Computed values

| Crystal | Space group | Case | Method | Remark | Result |
|---|---|---|---|---|---|
| rhombohedral BaTiO3 | - | Ta_i | r²SCAN | the guest may have taken a host atom's site | Ta–O nearest-neighbour bond length for charge +5 1.87 Å; Ta–O nearest-neighbour bond length for charge +4 1.92 Å |
| MgAl2O4 spinel | - | Ta_Mg | r²SCAN | - | Ta–O nearest-neighbour bond length for charge +2 1.93 Å; tantalum displacement from the lattice site in the +2 charge state 0.01 Å; Ta–O nearest-neighbour bond length for charge +1 2.02 Å; tantalum displacement from the lattice site in the +1 charge state 0.01 Å; Ta–O nearest-neighbour bond length for charge 0 1.99 Å; tantalum displacement from the lattice site in the 0 charge state 0.37 Å |
| monoclinic ZrO2 | - | Ta_i | HSE | - | Ta–O nearest-neighbour bond length for charge 0 2.05 Å |
| cubic La2O3 | Ia-3 | Ta on La's site, on the 24d site with 6 O neighbours at a mean 2.45 Å | r²SCAN | this charge state isn't settled | Ta–O nearest-neighbour bond length for charge +1 1.96 Å; tantalum displacement from the lattice site in the +1 charge state 0.04 Å; Ta–O nearest-neighbour bond length for charge 0 1.93 Å; tantalum displacement from the lattice site in the 0 charge state 0.76 Å |